Calculated properties

Task: estimate the r2SCAN meta-GGA result for BaAuH₂ (P2₁/c).
Answer: hole mass 2° off the c-axis 1.9 mₑ and mh* perpendicular to that direction 0.47 mₑ

Task: estimate the r²SCAN+rVV10 result for C₁₃H₁₃BrCuN₂O₂ (P1̄).
Answer: effective mass of holes at 12° to the a-axis 27 mₑ

Task: estimate the r2SCAN meta-GGA result for Tb-AV-22 (K₃TbSi₃O₈(OH)₂).
Answer: c-axis hole mass mh,c 4.6 mₑ

Q: What does r2SCAN meta-GGA give for CoSF (P2/m)?
A: The hole effective mass mh* at 8° to the [101̄] axis is 1.1 mₑ, the hole eff. mass (b direction) is 1.7 mₑ and the hole effective mass mh* at 6° to the [101] axis is 12 mₑ.